Computed values

According to r2SCAN, Ga₃Cu₂La₂ [Cmcm, orthorhombic] has a La 5d PDOS per atom integrated over occupied states of 2.2, an occupied La 5d band center relative to the Fermi level of -2.05 eV, a La 4f PDOS per atom integrated over occupied states of 0.1, an occupied La 4f band center relative to the Fermi level of -1.39 eV, a Cu 3d PDOS per atom integrated over occupied states of 9.7 and an occupied Cu 3d band center relative to the Fermi level of -2.89 eV.